Calculated properties

At the r2SCAN+rVV10 shifted to the HSE06 gap level, C12H4Br4O2 (space group P21/c) shows a refractive index at 589 nm (at 26° from c) of 0.33, a refractive index at 589 nm (along b) of 0.14 and a refractive index at 589 nm (at 12° from a) of 2.42.
At the r2SCAN+rVV10 shifted to the HSE06 gap level, C17H15N2O2 (space group Cc) shows a refractive index at 589 nm (along b) of 1.65, a refractive index at 589 nm (at 14° from c) of 2.00 and a refractive index at 589 nm (at 13° from a) of 2.35.
At the r2SCAN+rVV10 shifted to the HSE06 gap level, C15H9BrClN2O3Re (space group P-1) shows a refractive index at 589 nm (at 17° from c) of 1.86, a refractive index at 589 nm (nearly perpendicular to the ac plane) of 2.07 and a refractive index at 589 nm (at 25° from a) of 2.43.
At the r2SCAN+rVV10 shifted to the HSE06 gap level, C3H6N2O2S (space group P21/c) shows a refractive index at 589 nm (at 65° from c) of 1.53, a refractive index at 589 nm (along b) of 1.84 and a refractive index at 589 nm (at 18° from a) of 1.90.
According to r2SCAN+rVV10 shifted to the HSE06 gap, Sb(SeO3)F (space group P21/m) has a refractive index at 589 nm (along a) of 1.82, a refractive index at 589 nm (perpendicular to the ab plane) of 1.98 and a refractive index at 589 nm (along b) of 2.09.
According to r2SCAN+rVV10 shifted to the HSE06 gap, SbS24I3 (space group R3m) has a refractive index at 589 nm (across c) of 2.61 and a refractive index at 589 nm (along c) of 2.12.
According to r2SCAN shifted to the HSE06 gap, LiBaGaF6 (space group P312) has a refractive index at 589 nm (across c) of 1.44 and a refractive index at 589 nm (along c) of 1.45.
According to r2SCAN+rVV10 shifted to the HSE06 gap, SbSiSe3 (space group R-3) has a refractive index at 589 nm (across c) of 4.78 and a refractive index at 589 nm (along c) of 3.67.
At the r2SCAN+U shifted to the HSE06 gap level, Na3Sr2WO6 (space group C2/m) shows a refractive index at 589 nm (along b) of 1.92, a refractive index at 589 nm (at 33° from a) of 1.94 and a refractive index at 589 nm (at 13° from c) of 1.95.
According to r2SCAN+rVV10 shifted to the HSE06 gap, α-tetraphosphorus pentasulfide has a refractive index at 589 nm (at 17° from a) of 2.39, a refractive index at 589 nm (along b) of 2.56 and a refractive index at 589 nm (at 38° from c) of 2.67.
At the r2SCAN+rVV10 shifted to the HSE06 gap level, C7H12Li2O11S (space group P-1) shows a refractive index at 589 nm (at 26° from a) of 1.52, a refractive index at 589 nm (at 56° from b) of 1.82 and a refractive index at 589 nm (at 19° from c) of 1.84.
According to r2SCAN shifted to the HSE06 gap + spin-orbit coupling, Ag2BiAlSe4 (space group Pmn21) has a refractive index at 589 nm (along a) of 3.41, a refractive index at 589 nm (along b) of 3.10 and a refractive index at 589 nm (along c) of 3.53.